Computed values

We ran r²SCAN ΔSCF on r²SCAN+rVV10 geometries on a surface Ir atom (bonded to 9 Ir, and to C of the adsorbate; 1.0 Å below the adsorbate-free surface's top heavy atom) beside reacted W(CO)6 (split into C4O4W (on Ir and O) and 2 × CO (on Ir)) on Ir(111), with a quarter layer of O in fcc hollows (2×2) (coverage 0.98 per nm²) (remark: its lab check passed, but had no case like this; other products may be lower) and found that its Fermi-referenced Ir 4f7/2 XPS binding energy calibrated to a single measured peak is 60.53 eV, its Ir 4f7/2 binding energy shift relative to the substrate peak is -0.28 eV, its initial-state term of ΔEB(Ir 4f7/2) relative to the substrate line is -0.51 eV and its relaxation contribution to the Ir 4f7/2 chemical shift with respect to the substrate peak is 0.23 eV.